DFT results

According to r2SCAN, an H atom (of a hydroxyl; nearest O at 0.967 and 2.21 Å; its O has Zn at 2.12 Å (which has 3 O), In at 2.18 Å (5 O), In at 2.32 Å (5 O)) at interstitial H (charge -1; as a hydroxyl; nearest metals In at 2.5 Å, Zn at 2.6 Å, In at 2.8 Å, Zn at 2.8 Å and Zn at 2.8 Å) in amorphous InGaZnO₄ with a low mass density of 4.75 g cm⁻³ (remark: such values missed their lab check, which had only other elements; a learned potential made the glass; metals trap two of the electrons, and in HSE06 such forms are almost never as stable as charge +1; includes a lasting rearrangement of the glass) has a ²H quadrupole coupling constant C_Q of 0.299 MHz and a ηQ of 0.01.